Calculations on BaCaSn [Pnma] with DFT (r2SCAN) yield an isochoric specific heat capacity (298 K) of 0.247 kJ/(kg K).